Computed values

S-decorated V_O near the interface of SiO₂ on Si₀.₇₅Ge₀.₂₅(001) strained to match Si, 0.3 Å deep in Si₀.₇₅Ge₀.₂₅, measured from interface 1 | HSE06 (remark: one site in one model; not checked against measurements) | passivation reaction energy (negative if exothermic) exchanging atoms with orthorhombic S8 (Fermi level at mid-gap of Si0.75Ge0.25) -1.84 eV | passivation reaction energy (negative if exothermic) from H2S, releasing H2 (Fermi level at mid-gap of Si0.75Ge0.25) -1.42 eV